Calculations on the fcc rhodium grain boundary (Σ5, symmetric tilt, (310) plane, [001] axis) with r²SCAN (remark: this method missed its lab check) yield a grain boundary energy per unit area of 1.458 J/m² and a ΔV/A of 0.35 Å.